| Compound | Space group | Method | Calculated bandgap energy [eV] |
|---|---|---|---|
| tetragonal In₂CuPN₄ | No. 82 | r²SCAN | 0.0 |
| monoclinic Ge₃TeCl₄ | No. 5 | HSE | 2.3 |
| rhombohedral U₄CPS₂ | No. 166 | HSE | 0.0 |
| rhombohedral Zn₆Co₁₁Lu₂ | No. 166 | r²SCAN | 0.0 |
| trigonal RhLiK₂Cl₆ | No. 164 | r²SCAN+rVV10 | 1.9 |
| orthorhombic Bi₃LiO₄I₂ | No. 38 | HSE | 2.8 |
| cubic perovskite MgCsH₃ | - | an optimally tuned hybrid with spin-orbit coupling | 3.9 |
| tetragonal PaInO₄ | No. 141 | r²SCAN | 2.9 |